Calculated properties

Ge3PbS4 in Pmmm, #47
functional: hybrid DFT (HSE06)
remark: doubtful: it includes the strain energy of another functional's geometry
E_form: -0.2 eV per atom